DFT results

HSE06 (partly with r²SCAN force constants) + T-matrix and Boltzmann transport predicts that Fe on C's site in 3C-SiC (F-43m) (charge +2, 2 unpaired electrons, Fe relaxed off the site, like an interstitial beside a vacancy, no free-carrier scattering) (remark: the same calculation in r2SCAN missed its lab check on dopants that give free carriers; the defect's scattering is probably a little low; leaves out scattering by the defect's spin or reorientation; may not be converged in the phonon mesh; rough, as it's largely extrapolated to long waves; from a small supercell, whose images affect the defect strongly) has a κ<sub>ph</sub> (T = 300 K, n<sub>def</sub> = 1 × 10²¹ cm⁻³) of 79.1 W m⁻¹ K⁻¹.